Simulation summary

CH3CHCH* dissociation to CH3CCH* and H* on Mo/Si-terminated t-MoSi2(110) by harmonic transition-state theory on r²SCAN+rVV10//rev-vdW-DF2 (remark: the same calculation in rev-vdW-DF2 missed its lab check on barriers) => log10 k_fwd (s⁻¹) at 200 °C 11.6, log10 k_fwd (s⁻¹) at 300 °C 11.8, log10 k_fwd (s⁻¹) at 400 °C 11.9, log10 of the site-normalized backward rate constant in s⁻¹ at unit coverages, 300 °C 6.5
clean NiAl(110) slab, F atom (bonded to C; one of 2 alike) of intact adsorbed CF2, adsorbed at a surface density of 1.08 × 10¹⁴ per cm² by RPBE ΔSCF on r²SCAN+rVV10 geometries (remark: not checked against measurements; at best metastable, as a reacted form is lower) => F 1s binding energy plus the adsorbate-free surface's work function minus the 1s binding energy of F bonded to C in gaseous CF2 -3.97 eV
gaseous Te(OH)2, name: dihydroxotellurium by binary-encounter-Bethe (BEB) theory on Hartree-Fock orbitals with an ωB97M-V threshold (remark: not checked against measurements) => maximum total electron-impact ionization cross section 8.00 Å², electron energy at the ionization cross section maximum 74 eV
H atom elimination from TeH(NCO) upon gas-phase electron capture to leave the Te(NCO)⁻ anion by CCSD(T)//ωB97X-D3(BJ) (remark: not checked against measurements) => thermodynamic energy threshold E_thr at 0 K 0.08 eV